Simulation summary

Task: estimate the LDA result for a (11-20) slab of Ga₂AlAs₃ in P3m1 (8.1 Å thick layer) (remark: doubtful: it includes the strain energy of another functional's geometry).
Answer: surface energy per unit area 0.84 J/m2

Q: What does PBE give for the (10-10) surface of MgZnO2 in R-3m (5.3 Å film)?
A: The surface energy per unit area is 1.47 J/m2.